First-principles data

According to r²SCAN ΔSCF on r²SCAN+rVV10 geometries, an O atom (in C9H17N2O3Ti; bonded to 2 O) of the adsorbed product of the step O-Ti(C5H5)(NMe2)2* + O3 → O-Ti(NMe2)2(C5H5O3)* (earlier: TiCp(NMe2)3 binds at O-H and loses NMe2 as HNMe2) on (101) face of alpha-cristobalite SiO2 carrying 4.9 hydroxyls per square nanometre as single silanols (θ = 0.61 nm⁻²) (remark: its lab check passed, but had no case like this; the product may have lower forms; less sure, as electrons probably drifted into a level that the hole pulls down) has an O 1s core ionization energy (relative to the vacuum level of the surface with no adsorbate, calibrated using one experimental peak) of 540.30 eV, an O 1s chemical shift referenced to the substrate's own O 1s line of 2.32 eV and a final-state (screening) contribution to the O 1s binding energy shift from the substrate line of -0.75 eV.

At the ωB97M-V//r²SCAN+rVV10 level, the reaction O-H* + NiCp2 → O-Ni(C5H5)* + CpH (first ligand exchange) on α-phase Al2O3(0001) surface after hydroxylation, with an areal density of bridging OH of 15.3 nm⁻² (1.37 nm² supercell) (remark: not checked against measurements) shows an energy of adsorption before reaction, with negative values for bound states of -0.82 eV, an energy of reaction between isolated reactants and isolated products of 0.99 eV, an E_rxn at the most stable site found (separated products vs. separated reactants) of 0.00 eV, a reaction energy to the adsorbed product state, referenced to the separated reactants, before desorption of 0.30 eV and a ΔE_des of the gaseous product of 0.69 eV.

At the one-shot HSE06 on r²SCAN+rVV10 orbitals and geometries level, a freestanding (001)-oriented monoclinic HfO2 (P21/c) thin film with a thickness of 6 cation layers (2×1 cell, bare, 1 Y_Hf + 1 H_i per 53 Å² cell, dopants in the middle layers) (remark: not checked against measurements) shows an E_sol relative to bixbyite Y2O3 and H2O (taken up) and monoclinic HfO2 (given off) of 0.458 eV per Y.

At the harmonic transition-state theory on r²SCAN+rVV10//rev-vdW-DF2 level, the reaction N2H4* → NH2NH* + H* on Ir(111) precovered with 7.8 Cl per nm² (1.03 nm² cell) (remark: the same calculation in rev-vdW-DF2 missed its lab check on clean surfaces' barriers; the barrier may be too high, as the path starts above the reactants' lowest state; the layer rearranges into a higher form than its reference, and a lower one may exist; the search may have missed a lower arrangement of the layer) shows a log10 of the reverse rate coefficient in s⁻¹ per surface site at 300 °C, for unit coverages of the reacting species of 6.1.

According to PBEsol on r²SCAN+rVV10 geometries, Sn-substituted perovskite SrZrO3 (4 Sn on Zr sites per 8 formula units) (stress-free crystal modeled by one SQS with P-1 symmetry, pseudocubic lattice constants a ≤ b ≤ c) (remark: this method missed its lab check) has an ε∞,aa of 4.45, an ε∞ along b of 4.47 and a high-frequency dielectric constant along c of 4.48.

According to DFT-PBEsol, a lone Co adatom on stepped Pd(111) at the B step (triangular microfacet) (remark: the same calculation in r2SCAN+rVV10 missed its lab check on metal adatoms; the program warned about an electronic state; one such structure, met by chance) has an adsorption energy relative to the gas-phase atom after incorporation into or restructuring of the surface of -5.140 eV.

According to DFT (r2SCAN), an O atom (neighbours In at 2.08 Å (which has 5 O), In at 2.12 Å (5 O), In at 2.12 Å (6 O); 2.32 Å from the defect) at an O vacancy (charge +2; the missing O was bonded to 3 In and 1 Ga; nearest metals In at 2.4 Å, In at 2.5 Å, In at 2.5 Å, Ga at 2.5 Å and Ga at 3.2 Å) in a-In–Ga–Zn–O with cation ratio In:Ga:Zn = 1:4:1 (remark: not checked against measurements; a learned potential made the glass; includes a lasting rearrangement of the glass; without the cell's charged background, about 0.2 eV higher per unit of positive charge; with the core hole its sign may differ) has an O 1s XPS binding energy shift (initial-state approximation) referenced to the mean of all O sites in the defect-free film of 0.24 eV and an initial-state O 1s core-level shift (CLS) from the same atom's binding energy in the pristine structure of -0.51 eV.

According to DFT (r2SCAN), an O atom (bonded to 3 Ga; 3.52 Å from the defect) at interstitial H (charge +1; as a hydroxyl; nearest metals Ga at 2.3 Å, Ga at 2.4 Å, Ga at 2.7 Å, Ga at 2.9 Å and Ga at 3.0 Å) in a-GaZnO (Ga:Zn = 5:1) (remark: such values missed their lab check; a learned potential made the glass) has a ¹⁷O quadrupolar coupling constant C_Q of 4.68 MHz and a quadrupole asymmetry parameter η of 0.72.

At the HSE06 on r²SCAN geometries level, an ordered alloy with Sb substituting for 1 of 4 As atoms in gallium(III) arsenide (GaAs) [F-43m, #216] (neutral Ga4As3Sb supercell, space group P-43m, (111)[11-2] shear, all other stress components relaxed) (remark: not checked against measurements; a rough estimate, from a coarse k-mesh; earlier instabilities weren't tested) shows an ideal shear strength (estimated at the r2SCAN peak strain) of 6.03 GPa.

At the r²SCAN+rVV10 on rescaled rev-vdW-DF2 geometries level, Al-terminated NiAl(100) with one Al atom in the surface plane replaced by Pt (remark: the same calculation in rev-vdW-DF2 missed its lab check on pure metals) shows an E_seg (vs. equivalent site 5.7 Å deep, negative when this site is preferred) of -1.64 eV.

According to hybrid DFT (HSE06), Tc on Hf's site in m-HfO2 (charge 0, spin 3/2, about C1 symmetry, nucleus: Hf with 7 O at 2.05 to 2.27 Å, 3.35 Å from the atom with the most spin) has a Voronoi spin population of the atom of 0.006 electrons, a local s-channel spin population (PAW-sphere projection) of 0.001 electrons, a Np↑ − Np↓ in the atom's PAW sphere of 0.001 electrons and a d-projected spin magnetization within the atom's PAW sphere of 0.004 electrons.

According to DFT-PBEsol, the band of the Si-H stretch of SiH bonded to three Si (2 modes per cell) beside the reacting site before the step SiH3Cl(g) → SiH3* + Cl* (at two bonded surface atoms (bare Si and bare Si)) on otherwise hydrogen-covered silicon (110) face (1.3 nm² surface cell) (remark: not checked against measurements; rough, from few k-points) has a total in-plane IR intensity per cell (both components added) of 150 km/mol.

According to B3LYP-D4/C-PCM, acetic-acid cleavage of the Si–N bond in Si(OH)3–N(SiH3)2 (Si3N4 cluster model) in aqueous solution (1 M etchant, 3 more waters treated explicitly, associative channel) (remark: this method missed its lab check; ωB97M-V's Si-N barriers are far below those from measured etch rates) has a Gibbs free energy increase at 25 °C between the two points that define the ωB97M-V barrier of 68.9 kJ/mol.

According to optB88-vdW//rev-vdW-DF2, SiBrCl(ads) → SiBr(ads) + Cl(ads) on tetragonal MoSi2(110) (Mo/Si termination) (remark: the same calculation in rev-vdW-DF2 missed its lab check; the saddle is mainly another motion than the bond's breaking) has a forward barrier Ea,fwd, referenced to the adsorbed reactant of 0.20 eV.

According to hybrid DFT (HSE06), interstitial H in amorphous In2O3 (in cells of 150 atoms) (S6 (150-atom structural model)) (remark: a learned potential made the glass; not checked against measurements; the RPA puts such levels lower in energy; the trap may ionise in a larger cell) has an EC − ε(+1/-1) with each charge state at its lowest-energy site of -0.98 eV.

According to DFT (r2SCAN), S_O–Fe_Ga in beta-gallia [C2/m, #12] (energetically preferred configuration in each charge state) (remark: not checked against measurements) has an Ω_rel at q = 0 of 12.8 Å³.

According to hybrid DFT (HSE06), the Ti_i defect in bixbyite yttrium(III) oxide (in the energetically most favorable arrangement on its migration route) (remark: the supercell may bias an open shell's anisotropy; not checked against measurements) has a lowest diagonal component of the elastic dipole tensor in its principal axes, for charge state +2 and a Fermi level at the valence band edge (positive if it swells the crystal) of 6.8 eV, a median eigenvalue of Pij for q = +2 and EF = Ev (positive = lattice expansion) of 6.8 eV and a maximum principal elastic dipole, charge +2, EF − E_VBM = 0 (positive for expansion) of 11.9 eV.

At the harmonic transition-state theory on RPBE//rev-vdW-DF2 level, SiH(CH3)3* → Si(CH3)3* + H* on Ru(0001) precovered with 11.8 F/nm² (supercell area of 1.02 nm²) (remark: the barrier may be too high, as the path starts above the reactants' lowest state; any barrier to entering the layer is left out; may be too fast, as any rise to the separated fragments isn't counted) shows a log10 of the reactive uptake coefficient at 300 °C, excluding site blocking by the layer of -21.7.

According to HSE06 on r²SCAN geometries, an O atom (bonded to 1 In and 2 Zn; to 1 In, 1 Ga and 2 Zn without the defect; 3.05 Å from the defect) at interstitial H (charge -1; as a hydroxyl; nearest metals Zn at 2.5 Å, Zn at 2.6 Å, In at 2.8 Å, Ga at 2.9 Å and Zn at 3.1 Å) in low-density non-crystalline InGaZnO4 (mass density 5.24 g/cm³) (remark: such values missed their lab check; a learned potential made the glass; the structure isn't a minimum in HSE06; metals trap two of the electrons, and in HSE06 such forms are almost never as stable as charge +1) has a ¹⁷O quadrupolar coupling constant C_Q of 4.86 MHz.

According to rev-vdW-DF2, an ordered monolayer of the phosphonic acid C4H11O3P (R-PO(OH)2 → RPO3H* + H*, R = butyl, H* on a surface anion) on bare RuO2(110) (5.1 molecules per nm², 2 per cell) (remark: not checked against measurements; r2SCAN+rVV10's magnetism here may be an artefact) has a work function of the bare surface of 5.68 eV.

According to ωB97X-D3(BJ), the ligand redistribution Ir(CH3)3F3(g) + Al(CH3)3(g) → Ir(CH3)4F2(g) + Al(CH3)2F(g) has an entropy of reaction at 298 K and 1 bar of 0.3 J/(mol K) and a zero-point energy correction to the reaction enthalpy of 5.4 kJ/mol.

According to r²SCAN+rVV10, the reaction Cl* + H* → HCl(g) (recombinative desorption) at two bonded surface atoms (In-Cl and Sb-H) on otherwise clean (110)-oriented InSb surface (1.80 nm² supercell) has a Bader atomic charge Q(Sb) of the reacting atom in the transition-state structure of -0.34 e, a Bader atomic charge Q(In) of the reacting atom in the transition-state structure of 0.70 e, a Bader atomic charge Q(H) of the reacting atom in the transition-state structure of 0.03 e and a Bader atomic charge Q(Cl) of the reacting atom in the transition-state structure of -0.55 e.

At the DFT (r2SCAN) level, a Zn atom (bonded to 4 O; to 5 O without the defect; 3.09 Å from the defect) at an O vacancy (charge +2; the missing O was bonded to 1 In and 3 Zn; nearest metals Zn at 2.0 Å, Zn at 2.0 Å, In at 2.4 Å, Zn at 2.5 Å and Zn at 2.9 Å) in a-In–Ga–Zn–O with cation ratio In:Ga:Zn = 1:3:6 (remark: not checked against measurements; a learned potential made the glass; without the cell's charged background, about 0.2 eV higher per unit of positive charge; with the core hole its sign may differ) shows a Zn 1s XPS binding energy shift (initial-state approximation) referenced to the mean of all Zn sites in the defect-free film of 0.32 eV and an initial-state Zn 1s core-level shift (CLS) from the same atom's binding energy in the pristine structure of 0.12 eV.

At the DFT (r2SCAN) level, interstitial Br in RhAl [Pm-3m] (most stable site, Br next to 2 Al and 4 Rh) shows a Br LVM energy (lowest of 3 modes, fixed host) of 22 meV, a second-lowest of the three local vibrational mode energies of Br (host atoms fixed) of 32 meV and a highest vibrational mode energy ħω of Br (host atoms fixed) of 38 meV.

According to DD-PBE0 on HSE06 geometries, the Pd_Ti defect in rutile (titania) (charge -1, spin 1/2, about D2h symmetry, nucleus: O with 2 Ti at 1.86 to 1.87 Å and 1 Pd at 2.11 Å, 2.11 Å from the atom with the most spin, mean of 2 alike) has an isotropic hyperfine parameter a for ¹⁷O of -87.4 MHz, an anisotropic ¹⁷O hyperfine coupling constant b (A∥ = a + 2b) of -9.83 MHz, a CQ(¹⁷O) of -3.42 MHz and a Voronoi spin population of the atom of 0.075 electrons.

According to LAK with a full core hole on r²SCAN geometries, the O atom (of those within 4 Å) whose 1s level changes most at an O vacancy (charge +2) in a-In–Ga–Zn–O with cation ratio In:Ga:Zn = 3:1:1 (remark: such values missed their lab check; a learned potential made the glass; some sites aren't minima in HSE06; some sites include a lasting rearrangement of the glass) has a mean change in the oxygen K-edge X-ray absorption onset energy of the same atom on introducing the defect (34 sites) of -0.14 eV, an edge-onset shift ΔE in the O K-edge absorption spectrum versus the same atom in the defect-free host, lowest of 34 sites of -1.42 eV, a shift in the O K-edge onset energy relative to the same atom in the defect-free structure, highest value among 34 sites of 0.70 eV, a 1σ width of the distribution of O K-edge absorption onset shifts over 34 sites of 0.41 eV and an O K-edge NEXAFS onset shift from the defect-free reference at the same atom, averaged over 5 sites with 2 In, 1 Ga and 1 Zn nearest neighbors of -0.06 eV.

According to RPBE//rev-vdW-DF2, the elementary step N2O* ⟶ NO* + N* on a Rh(111) surface precovered with hexafluoroacetylacetonate at 1.3 nm⁻² (1.57 nm² cell, hfac: hexafluoroacetylacetonate) (remark: the reactant is unbound in this method, so this means little) has a forward barrier Ea,fwd, referenced to the adsorbed reactant of 0.32 eV.

According to DFT (r2SCAN), an O atom (bonded to 1 In, 1 Ga and 1 Zn; 3.34 Å from the defect) at an O vacancy (charge 0; the missing O was bonded to 1 In and 2 Zn; nearest metals Zn at 1.2 Å, In at 1.8 Å, Zn at 2.5 Å, Zn at 3.3 Å and Zn at 3.3 Å) in a-In–Ga–Zn–O with cation ratio In:Ga:Zn = 2:1:3 (remark: not checked against measurements; a learned potential made the glass; with the core hole its sign may differ) has an O 1s XPS binding energy shift (initial-state approximation) referenced to the mean of all O sites in the defect-free film of 0.09 eV and an initial-state O 1s core-level shift (CLS) from the same atom's binding energy in the pristine structure of 0.04 eV.

According to r²SCAN+rVV10, initially bare InP(110), after adsorbing 8.2 HCl per nm² (1.47 nm² cell) (remark: a rebuilt layer, which a real surface needn't reach; this method missed its lab check on level shifts) has a HOMO level of the slab's upper half relative to vacuum of -5.94 eV and a conduction band minimum of the slab's upper half relative to vacuum of -4.03 eV.

According to DFT (r2SCAN), solute Pd atoms in divanadium nitride (V2N) [P-31m, #162] (element-rich limits at μi = μi(pure element) or where a vacancy formation energy reaches zero, other compounds neglected) (remark: this method missed its lab check) has an activation energy for V-vacancy-mediated diffusion at equilibrium under V-rich conditions, referenced to the most stable site of 5.05 eV and an equilibrium Ea for V-vacancy-assisted diffusion from the ground-state site, N-rich of 3.41 eV.

According to DFT-PBEsol, Ru72Al18C10 with an amorphous structure (generated by melt quenching) (remark: some light atoms bonded to each other; a learned potential made the glass) has a total DOS per atom at the Fermi energy of 0.85 states/(eV atom).

At the DFT-PBEsol level, the band of the Si-N stretch of NH2 bonded to Si (2 modes per cell) at the reacting site before the step N-HfCl(NH2)2* + NH3 → N-Hf(NH2)3* + HCl (earlier: HfCl4 binds at N-H and loses Cl as HCl, then NH3 replaces the grafted group's Cl with NH2, releasing HCl (twice)) on β-Si3N4(0001) surface terminated with 6.0 NH2 and 6.0 NH per nm² (1.5 nm² surface cell) (remark: not checked against measurements; less sure, as it couples to atoms that were held) shows an infrared band strength per cell for out-of-plane polarisation of 13 km/mol.